RPBE//rev-vdW-DF2 gives c-C(CH2CH3)CH2CH2CH2CHCH/Ru(0001) (remark: the same calculation in rev-vdW-DF2 missed its lab check) an energy of formation from CH4(g) and H2(g) of 8.04 eV.
RPBE//rev-vdW-DF2 gives Mo(CO)2 adsorbed on Mo(110) (remark: the same calculation in rev-vdW-DF2 missed its lab check) an E_form using solid Mo and CH4, H2O and H2 gases as references of 3.02 eV.
HSE06 (relaxed in HSE06) gives interstitial N2 in low-density a-InGaZnO4 (5.24 g/cm³) (at a site beside a void where it rests at charge 0 as an N2 molecule, with N bonded to no metal, and N bonded to In at 2.61 Å, Fermi level at the conduction band minimum, against N2 gas) (remark: a learned potential made the glass; not checked against measurements; without dispersion; one site in one model) a formation energy of the defect in the 0 charge state of 0.23 eV.